With PBEsol+SOC, we obtain for the (110) surface of Ru2CoNi2Al5 [P4/mmm] (4.2 Å film) a largest spin moment on one atom of 0.420 μB and a largest orbital moment on one atom, in size of 0.029 μB.

With HSE06, we obtain for Hg2Zn3Se4Te [R3m] a calculated widest gap near the Fermi level of 0.651 eV and a calculated gap between filled and empty levels of 0.651 eV.